First-principles data

Task: estimate the MACE-MPA-0+D3(BJ) (machine-learned potential) result for Al2B3N4P (space group Imm2) (+3.38% shear, axes [001] and [100]).
Answer: energy difference ΔE with respect to the unstrained lattice 4.614 meV per atom and τ 4.995 GPa

Q: What does DFT-PBE give for Ga2Al3P3As2 (space group R3m) (+2.25% uniaxial strain along [0001])?
A: The energy difference ΔE with respect to the unstrained lattice is 4.547 meV per atom and the uniaxial stress (tension positive) is 3.014 GPa.

Task: estimate the PET-OMAD-S (machine-learned potential) result for InGaZnO4 (space group R3m) (ε_biax = -0.75% in the (0001) plane).
Answer: energy difference ΔE with respect to the unstrained lattice 1.149 meV per atom and average in-plane normal stress (+ tensile, − compressive) -2.086 GPa

Task: estimate the PET-OMAD-S (machine-learned potential) result for Sn5STe4 (space group I4/mmm) (ε_biax = +0.5% in the (001) plane).
Answer: energy difference ΔE with respect to the unstrained lattice 0.544 meV per atom and average in-plane normal stress (+ tensile, − compressive) 0.595 GPa

Task: estimate the DFT (LDA) result for SnGe (space group I-4m2) (+2% strain along [110], no Poisson relaxation) (remark: doubtful: it includes the strain energy of another functional's geometry).
Answer: energy difference ΔE with respect to the unstrained lattice 8.196 meV per atom

Q: What does DFT-PBE give for BaSrHf2O6 (space group P4/mmm) (+3% shear, axes [110] and [001])?
A: The energy difference ΔE with respect to the unstrained lattice is 3.465 meV per atom and the τ is 2.555 GPa.

Task: estimate the PET-MAD-S 1.6 (machine-learned potential) result for SnSiGe2 (space group I-42d) (-3% biaxial strain in the (001) plane, other dimensions held).
Answer: energy difference ΔE with respect to the unstrained lattice 21.55 meV per atom and average in-plane normal stress (+ tensile, − compressive) -5.004 GPa

Task: estimate the revPBE result for zinc-blende GaN (space group F-43m) (+1.5% strain along [111], no Poisson relaxation).
Answer: energy difference ΔE with respect to the unstrained lattice 2.879 meV per atom and uniaxial stress (tension positive) 5.178 GPa

Q: What does DFT-PBEsol give for Sn4SiGe3 (space group P3m1) (+3% biaxial strain in the (0001) plane) (remark: doubtful)?
A: The energy difference ΔE with respect to the unstrained lattice is 17.29 meV per atom.

Q: What does DFT-PBE give for SrTiO3 (space group Amm2) (ε_biax = -2% in the (010) plane)?
A: The energy difference ΔE with respect to the unstrained lattice is 10.91 meV per atom and the average in-plane normal stress (+ tensile, − compressive) is -7.163 GPa.

Q: What does MACE-MPA-0 (machine-learned potential) give for Sr2TiRuO6 (space group P4/mmm) (+1.5% shear strain between [100] and [001])?
A: The energy difference ΔE with respect to the unstrained lattice is 0.611 meV per atom and the τ is 1.052 GPa.

Q: What does DFT-r2SCAN give for BaZrAl8 (space group C2/m) ([010] axis strained uniaxially by +3.6%) (remark: doubtful)?
A: The energy difference ΔE with respect to the unstrained lattice is 6.006 meV per atom.

Task: estimate the GFN1-xTB (tight binding) result for In6SbAs5 (space group P3m1) ([0001] axis strained uniaxially by -3%).
Answer: energy difference ΔE with respect to the unstrained lattice 3.958 meV per atom and uniaxial stress (tension positive) -1.386 GPa

Task: estimate the SevenNet-l3i5 (machine-learned potential) result for TiTaNbC3 (space group Pm) (+4.5% shear strain between [001] and [100]).
Answer: energy difference ΔE with respect to the unstrained lattice 15.12 meV per atom and τ 9.730 GPa

Q: What does DFT-r2SCAN give for KLiTa2O6 (space group R3) (ε_biax = +1.5% in the (0001) plane)?
A: The energy difference ΔE with respect to the unstrained lattice is 2.947 meV per atom and the average in-plane normal stress (+ tensile, − compressive) is 2.829 GPa.

Q: What does MACE-MPA-0+D3(BJ) (machine-learned potential) give for SrPbTi2O6 (space group P4/mmm) (+1% biaxial strain in the (001) plane)?
A: The energy difference ΔE with respect to the unstrained lattice is 2.581 meV per atom and the average in-plane normal stress (+ tensile, − compressive) is 3.322 GPa.

Task: estimate the DFT-PBEsol result for NaAlTe2 (space group I4/mcm) (ε_biax = -1% in the (001) plane).
Answer: energy difference ΔE with respect to the unstrained lattice 1.250 meV per atom and average in-plane normal stress (+ tensile, − compressive) -0.576 GPa

Task: estimate the DFT (LDA) result for chalcopyrite CuGaSe2 (ε_biax = +0.75% in the (001) plane).
Answer: energy difference ΔE with respect to the unstrained lattice 0.635 meV per atom and average in-plane normal stress (+ tensile, − compressive) 0.668 GPa

Task: estimate the PET-OMat-S (machine-learned potential) result for NbMoGe2Si2 (space group Pm) (ε_biax = +1.5% in the (001) plane).
Answer: energy difference ΔE with respect to the unstrained lattice 6.627 meV per atom and average in-plane normal stress (+ tensile, − compressive) 4.343 GPa

Task: estimate the DFT-PBE result for CdZn5S5Se (space group P3m1) (+2% biaxial strain in the (11-20) plane).
Answer: energy difference ΔE with respect to the unstrained lattice 5.923 meV per atom and average in-plane normal stress (+ tensile, − compressive) 2.283 GPa

Task: estimate the MACE-MPA-0 (machine-learned potential) result for Hf2GeSiO8 (space group I-4) (+3% biaxial strain in the (110) plane, other dimensions held).
Answer: energy difference ΔE with respect to the unstrained lattice 25.86 meV per atom and average in-plane normal stress (+ tensile, − compressive) 12.39 GPa

Q: What does DFT-PBE give for a 2D sheet of SnPtS3Se (uniaxially strained by +6% along a shortest lattice vector, transverse dimensions unchanged)?
A: The energy difference ΔE with respect to the unstrained lattice is 30.75 meV per atom and the σ2D (uniaxial, tensile positive) is 4.114 N/m.

Task: estimate the DFT-PBE result for MgO (space group Fm-3m) (ε_biax = +3% in the (111) plane).
Answer: energy difference ΔE with respect to the unstrained lattice 19.46 meV per atom and average in-plane normal stress (+ tensile, − compressive) 9.978 GPa

Q: What does DFT-PBEsol give for Zn2GaAl3O8 (space group Cm) ([010] axis strained uniaxially by +2%)?
A: The energy difference ΔE with respect to the unstrained lattice is 1.897 meV per atom and the uniaxial stress (tension positive) is 3.154 GPa.